At the HISS level, the orthorhombic Ga1 Pd2 Sc2 (001) surface [No. 71] (11.5 Å film) shows a computed energy gap of 0.0 eV.

According to DFT-HSE06, cubic As1 Se1 [No. 225] has a computed energy gap of 0.0 eV. When As1 Se1 (amorphous) is measured, the optical gap is 1.55 eV (298 K, glass; edge at 15% transmission, 0.178 cm thick (absorption about 8 cm-1), optical transmission).

According to DFT-HSE06, the (101) surface of Ti5GaSb2 [I4/mcm] (11.5 Å film) has a computed energy gap of 0.0 eV.

At the DFT-HSE06 level, ZnSiSbAs [I212121] shows a computed energy gap of 1.1 eV.

According to DFT (LDA), monoclinic ordered In$_{0.5}$Ga$_{0.5}$S [No. 8] has a computed energy gap of 1.5 eV.

At the DFT (LDA) level, monoclinic As1 P1 Se8 Ti2 [No. 12] shows a computed energy gap of 0.0 eV.

According to HSEsol, the (100) surface of SrAc2S2H4 [I4/mmm] (8.3 Å film) has a computed energy gap of 2.4 eV.

According to DFT-r2SCAN, the hexagonal Cu2 Ni7 (10-10) surface [No. 189] (11.7 Å film) has a computed energy gap of 0.0 eV.